Ge₃Ir₄La₂Ti (space group P-4m2), neutral interstitial H, 30-atom supercell, elemental reference states
functional: GGA-PBEsol
E_f: -0.24 eV

Zr2PtNi3Si4 (space group P-4m2), neutral Zr-on-Ni antisite (5-fold site), 40-atom cell, from the pure elements
functional: GGA-PBEsol
E_f: 4.79 eV

Bi₂ClEuO₄ (space group P4/mmm), neutral Eu vacancy defect, 32-atom supercell, elemental reference states
functional: r2SCAN meta-GGA
remark: doubtful: it includes the strain energy of another functional's geometry
E_f: 13.23 eV

TiNb4C4 (space group I4/m), neutral Ti-on-Nb antisite, 36-atom cell, from the pure elements
functional: r2SCAN+D3(BJ)
E_f: -0.76 eV

MoP₂Pd (space group P6₃/mmc), neutral Pd-on-Mo antisite, 32-atom supercell, elemental reference states
functional: MS0
remark: doubtful: it includes the strain energy of another functional's geometry
E_f: 1.97 eV

Mg₂SnTi (space group P4/mmm), neutral interstitial N, 32-atom supercell, elemental reference states
functional: OFR2
remark: doubtful: it includes the strain energy of another functional's geometry
E_f: -2.49 eV

ordered Sn₀.₅Ge₀.₅Se (space group Cm), neutral Sn vacancy defect (site 2 of 4), 48-atom supercell, elemental reference states
functional: GGA-PBEsol
remark: doubtful: it relaxed to a cell whose proportions differ from the given one's by over 8%
E_f: 0.65 eV

Co₂NiPdTe₆ (space group R3), neutral Te vacancy defect (site 2 of 2), 30-atom supercell, elemental reference states
functional: HSE06 hybrid DFT
remark: doubtful: it includes the strain energy of another functional's geometry
E_f: 1.22 eV